| Compound | Symmetry | Functional | Remark | ΔE_mix vs. P213 CoGe and P213 IrGe [meV per atom] |
|---|---|---|---|---|
| monoclinic CoIrGe2 | P21 | SevenNet-0 (machine-learned potential) | - | -21.43 |
| Co7IrGe8 | R3 | HSE06 | doubtful: it includes the strain energy of another functional's geometry | -0.116 |